DFT results

At the HSE06 with spin–orbit coupling level, electrons in LaAgTeS (space group R-3m) shows a 900 K Seebeck coefficient when doped to 1e+18 carriers per cubic centimeter of -712 μV/K, a 900 K Seebeck coefficient when doped to 1e+19 carriers per cubic centimeter of -513 μV/K, a 900 K Seebeck coefficient when doped to 1e+20 carriers per cubic centimeter of -317 μV/K and a 900 K Seebeck coefficient when doped to 1e+21 carriers per cubic centimeter of -137 μV/K.